Computed values

When the gas-phase reaction BF3(thf) → BF3 + THF (thf: tetrahydrofuran) is calculated with PBE0-D3(BJ), the B-L bond length in the reactant (L = leaving ligand, bound through O) is 1.640 angstrom, the total Wiberg-Mayer bond order to the leaving ligand is 0.52, the relaxed force constant (1/compliance constant) of the scissile bond is 107 N/m, the net charge on the dissociating ligand in the undissociated reactant from Bader analysis is 0.08 e and the electronic dissociation energy to frozen fragments is 165 kJ mol⁻¹.